| formula | case | functional | remark | I<sub>IR</sub> per cell (E ⊥ surface) [km/mol] |
|---|---|---|---|---|
| α-cristobalite SiO2(101) with 4.9 single silanols per nm² | band of the bend of OH bonded to Hf and O (mixed with the torsion of OH bonded to Si; bend of OH bonded to Hf and Si; the lower in wavenumber of 2 such; 2 modes per cell) at the reacting site after the step O-HfCl3* + H2O2 → O-HfCl2(OOH)* + HCl (earlier: HfCl4 binds at O-H and loses Cl as HCl), 1.6 nm² cell | HSE06-D3(BJ) | not checked against measurements; the product may have lower forms; less sure, as it couples to atoms that were held | 8.1 |
| β-Si<sub>3</sub>N<sub>4</sub>(10-10) (NH<sub>2</sub>: 4.5 nm⁻², NH: 4.5 nm⁻²) | band of the wag of NH2 bonded to Si (the higher in wavenumber of 2 such; one mode per cell) at the reacting site after the step N-H* + HfCl4 → N-HfCl3* + HCl, simulation cell of 1.3 nm² | GGA-PBEsol | not checked against measurements; the product may have lower forms | 35 |